DD-RSH-CAM run on rhombohedral Bi2Se3 (space group R-3m), interstitial Zn (remark: a further charge may be stable; a lower state may be missing; this method missed its lab check) finished: highest thermodynamically stable charge state = 2 e, lowest stable charge state q = 0.00 e
hybrid DFT (HSE06) run on WO3 (space group P21/c), Cd on W's site (remark: the carriers may be the host's own; a charge may not be stable) finished: highest thermodynamically stable charge state = 4 e
hybrid DFT (HSE06) run on cubic InAl3P4 (space group P-43m, no. 215), Pt_{Al} center, ordered phase of the alloy finished: highest thermodynamically stable charge state = 1 e, lowest stable charge state q = -2 e
DD-RSH-CAM run on YAG (Y3Al5O12) (space group Ia-3d), K on Y's site (remark: a further charge may be stable) finished: highest thermodynamically stable charge state = 1 e, lowest stable charge state q = -2 e
hybrid DFT (HSE06) run on stibnite Sb2S3, Be_{Sb} center, Wyckoff position 4c, coordinated by 6 S at an average distance of 2.84 Å (remark: not checked against measurements) finished: highest thermodynamically stable charge state = 1 e, lowest stable charge state q = -1 e
r²SCAN+rVV10 with HSE06 band edges run on tetragonal Al2SbAs (space group P-4m2, no. 115), Ti_{Al} center, ordered phase of the alloy (remark: this method missed its lab check) finished: highest thermodynamically stable charge state = 1 e
r²SCAN with HSE06 band edges run on orthorhombic Si2CN4 (space group Aea2, no. 41), Cr_{C} center (remark: this method missed its lab check) finished: highest thermodynamically stable charge state = 2 e
r²SCAN+rVV10 with HSE06 band edges run on rhombohedral Bi3SbTe6 (space group R-3m, no. 166), F_{Te} center, ordered alloy, Wyckoff position 3a, coordinated by 6 Bi at an average distance of 3.26 Å (remark: this method missed its lab check) finished: highest thermodynamically stable charge state = 1 e, lowest stable charge state q = -1 e
DD-RSH-CAM run on MgZn7Se8 (space group F-43m), Ba on Mg's site, an ordered alloy (remark: a charge may not be stable) finished: highest thermodynamically stable charge state = 2 e
hybrid DFT (HSE06) run on MgAl2O4 spinel (space group Fd-3m), Zn on Al's site (remark: a lower state may be missing; a further charge may be stable; not checked against measurements) finished: highest thermodynamically stable charge state = 1 e, lowest stable charge state q = -1 e
DD-RSH-CAM run on HfZrO4 (space group Cmmm), Ce on Zr's site (remark: the carriers may be the host's own; a charge may not be stable; a further charge may be stable; not checked against measurements) finished: highest thermodynamically stable charge state = 1 e
hybrid DFT (HSE06) run on orthorhombic SrBi2Ta2O9 (space group Cmc2_1, no. 36), B_{i} center (remark: a lower state may be missing; a further charge may be stable; this method missed its lab check) finished: highest thermodynamically stable charge state = 3 e, lowest stable charge state q = 0.00 e
DD-RSH-CAM run on monoclinic BiSbTe3 (space group P2/m, no. 10), Si_{Sb} center, ordered phase of the alloy (remark: a charge may not be stable; a further charge may be stable; this method missed its lab check) finished: highest thermodynamically stable charge state = 1 e, lowest stable charge state q = -1 e
hybrid DFT (HSE06) run on monoclinic ScAl7N8 (space group Cm, no. 8), O_{i} center, ordered phase of the alloy (remark: a lower state may be missing; this method missed its lab check) finished: highest thermodynamically stable charge state = 1 e
hybrid DFT (HSE06) run on tetragonal GeSi3 (space group P-4m2, no. 115), Ce_{Si} center, ordered alloy, Wyckoff position 2g with 2 Si and 2 Ge neighbors at an average distance of 2.38 Å (remark: this method missed its lab check) finished: highest thermodynamically stable charge state = 1 e, lowest stable charge state q = -1 e
hybrid DFT (HSE06) run on zircon-type ZrSiO4, Mo_{i} center (remark: a lower state may be missing; this method missed its lab check) finished: highest thermodynamically stable charge state = 6 e, lowest stable charge state q = -2 e
r²SCAN with HSE06 band edges run on cubic GaAl3P4 (space group P-43m, no. 215), Mn_{Al} center, ordered phase of the alloy (remark: this method missed its lab check) finished: highest thermodynamically stable charge state = 1 e, lowest stable charge state q = -1 e
r²SCAN with HSE06 band edges run on Zn4SeS3 (space group P-43m), F on Se's site, an ordered alloy (remark: this method missed its lab check) finished: highest thermodynamically stable charge state = 1 e, lowest stable charge state q = -1 e
hybrid DFT (HSE06) run on rhombohedral BaTiO3 (space group R3m), interstitial Ag (remark: a further charge may be stable; a lower state may be missing; this method missed its lab check) finished: highest thermodynamically stable charge state = 3 e, lowest stable charge state q = 0.00 e
DD-RSH-CAM run on ordered inverse spinel Zn2SnO4 (space group P4_122, no. 91), Be_{Zn} center, Wyckoff 4a site, 6-fold coordinated by O, mean neighbour distance 2.13 Å (remark: the carriers may be the host's own; a charge may not be stable) finished: highest thermodynamically stable charge state = 2 e
hybrid DFT (HSE06) run on substrate-free 1L 2H-MoSe2 with one Mg adatom finished: q_max (stable charge states) = 1 e, minimum stable defect charge q_min = 0.00 e
DD-RSH-CAM run on monoclinic As2Se3 (space group P2_1/c, no. 14), Pb_{As} center, 4e Wyckoff site, 3 Se neighbours, mean distance 2.43 Å (remark: this method missed its lab check) finished: highest thermodynamically stable charge state = 1 e, lowest stable charge state q = -1 e
r²SCAN with HSE06 band edges run on rutile MgF2 (space group P42/mnm), Br on F's site (remark: the carriers may be the host's own; a charge may not be stable) finished: highest thermodynamically stable charge state = 4 e
hybrid DFT (HSE06) run on cubic Mg3CdTe4 (space group P-43m, no. 215), Cu_{Cd} center, ordered phase of the alloy (remark: a charge may not be stable; this method missed its lab check) finished: highest thermodynamically stable charge state = 1 e